Calculated properties

formula	symmetry	functional	color coordinate L*	a* (CIELAB colour)	CIE b*	colour coordinate C* (CIELAB)
monoclinic Zn2PdLa8	C2/m	r²SCAN	86	-2	4	4